First-principles data

crystal & system & method & remark & ΔE$_f$ (vs. H$_2$(g)) [eV] \\
\hline
atomic H adsorbed on Mo(110) precovered with 1.1 C6H6 per nm² & 1.75 nm² cell & r²SCAN+rVV10//rev-vdW-DF2 & the same calculation in rev-vdW-DF2 missed its lab check on clean surfaces & -0.83 \\